Simulation summary

Ca1 Cl1 F1 K1 N1 Sr1 [P3m1, trigonal]
functional: DFT-r2SCAN
density: 3.21 g/cm³
cohesive energy: 4.08 eV/atom

Al4 Ga3 Sb7 [Imm2, orthorhombic]
functional: DFT-r2SCAN
density: 4.75 g/cm³
energy above competing phases: 1 meV/atom
cohesive energy: 3.16 eV/atom